When HfZrO4 (Cmmm) is calculated with PBE, the E − E(Pc) is 36.17 meV per atom.